Simulation summary

Compound	Space group	Case	Functional	Seebeck coefficient at 900 K and a carrier concentration of 1e+18 cm⁻³ [μV K⁻¹]	Seebeck coefficient at 900 K and a carrier concentration of 1e+19 cm⁻³ [μV K⁻¹]	Seebeck coefficient at 900 K and a carrier concentration of 1e+20 cm⁻³ [μV K⁻¹]	Seebeck coefficient at 900 K and a carrier concentration of 1e+21 cm⁻³ [μV K⁻¹]
Mg2Mo3O8	P63mc	electrons	HSE06 + SOC	-828	-630	-431	-233
NaBS<sub>2</sub>	R-3c, #167	hole transport	r²SCAN + SOC	685	487	294	120